Calculated properties

SiO2 (amorphous) with 2.1 × 10¹⁴ OSiMe3/cm² and 2.1 × 10¹⁴ OH/cm², etch step (*O)3Si(OH) + HF(g) + HF(g) → (*O)2SiF(OH) + *OH + HF(g) (HF breaking the Si-O back bond, with a second HF as the proton's relay), four-coordinate Si site, Si-O = 1.60/1.61/1.62/1.65 Å in the initial state, 1.60 Å bond dissociates, 1.45 nm² periodic cell
functional: r2SCAN+rVV10
remark: one patch of a glass that a learned potential made; one site of one small amorphous model
highest occupied level of the slab (before the step, relative to vacuum): -7.00 eV
lowest unoccupied level of the slab (before the step, relative to vacuum): -1.40 eV
highest occupied level of the slab (after the step, with any gaseous product gone, relative to vacuum): -6.91 eV
lowest unoccupied level of the slab (after the step, with any gaseous product gone, relative to vacuum): -1.35 eV